With DFT (r2SCAN), we obtain for MgAl2Se4 (space group P3m1) an enthalpy of formation of -1.11 eV per atom.
With DFT-PBE, we obtain for Sr3IrN3 (space group P6_3/m) an enthalpy of formation of -0.51 eV per atom.
Calculations on U2Co3Al (space group P6_3/mmc) with DFT (r2SCAN) yield an enthalpy of formation of -0.21 eV per atom.
Calculations on GdNb3Te6 (space group Cm) with DFT (r2SCAN) yield an enthalpy of formation of -0.77 eV per atom.
With r2SCAN+rVV10, we obtain for TlTaOI4 (space group C2) an enthalpy of formation of -1.11 eV per atom.
With PBE0, we obtain for barium hexafluorohafnate (space group Cmme) an enthalpy of formation of -4.05 eV per atom.
With rev-vdW-DF2, we obtain for YZrN (space group R-3m) (NM calculation) an enthalpy of formation of -1.20 eV per atom.
In the lab, VN (Fm-3m) shows a formation enthalpy of -217.2 kJ/mol (298 K). With DFT (r2SCAN), we obtain for WC-type vanadium mononitride an enthalpy of formation of -1.36 eV per atom.
Calculations on Fe2Hf2Ta2O11 (space group P-1) with DFT-PBE yield an enthalpy of formation of -2.58 eV per atom.
Calculations on Ba2Zn2Sb3As (space group I4mm) with r2SCAN+rVV10 yield an enthalpy of formation of -0.79 eV per atom.
With r2SCAN0, we obtain for Cs(PF6)Ne2 (space group Fm-3m) an enthalpy of formation of -2.50 eV per atom.
Calculations on BaBeSi2Te6 (space group P1) with DFT-PBEsol yield an enthalpy of formation of -0.44 eV per atom.
With DFT (r2SCAN), we obtain for Pb2CdTeO6 (space group C2/c) an enthalpy of formation of -1.27 eV per atom.
Calculations on Ba3FeO5 (space group Fmmm) with r2SCAN+U yield an enthalpy of formation of -2.50 eV per atom.
Calculations on Na5MgSiAs (space group Pmma) with DFT-PBE yield an enthalpy of formation of -0.22 eV per atom.
Calculations on HfPd4Pt4 (space group I4/mmm) with DFT (r2SCAN) yield an enthalpy of formation of -0.52 eV per atom.
With DFT (r2SCAN), we obtain for NaVWO6 (space group P312) an enthalpy of formation of -2.31 eV per atom.
Calculations on PtPb2 (space group Fm-3m) with r2SCAN+rVV10 yield an enthalpy of formation of -0.20 eV per atom.
With r2SCAN+U, we obtain for Ni3MnO4 (space group Pm-3m) an enthalpy of formation of -1.38 eV per atom.
With DFT-PBE, we obtain for Cd2PCl2 (space group P2_1/c) an enthalpy of formation of -0.74 eV per atom.
With DFT-PBEsol, we obtain for LuCrB4 (space group Cmmm) an enthalpy of formation of -0.74 eV per atom.
With r2SCAN+rVV10, we obtain for KAuTe (space group P6_3/mmc) an enthalpy of formation of -0.74 eV per atom.
With DFT-PBE, we obtain for CoTaO4 (space group I41md) an enthalpy of formation of -2.00 eV per atom.
With DFT-PBE, we obtain for CaSnGeF6 (space group Pmn21) an enthalpy of formation of -2.76 eV per atom.